EAM (force field) run on ZrPt5 (Cmmm) finished: minimum optical phonon frequency ω_min at the Γ point (imaginary modes negative) = 62.62 cm-1
PBEsol run on Na2FeO2 (P-3m1) (remark: not the ground state) finished: minimum optical phonon frequency ω_min at the Γ point (imaginary modes negative) = 118.0 cm-1
r²SCAN run on L10 VPt, +2% (001) biaxial strain finished: minimum optical phonon frequency ω_min at the Γ point (imaginary modes negative) = 164.7 cm-1
HSE06+D3 run on rhombohedral CdSiS3 (R-3, no. 148), lattice parameters set to ZnSiS3 values finished: minimum optical phonon frequency ω_min at the Γ point (imaginary modes negative) = 62.52 cm-1